SCAN gives Ni2PtMo3 [Cmmm] (on the lattice of Fe3PtNi2) an electronic density of states near the Fermi level (within about 0.2 eV) of 0.781 states/eV per atom.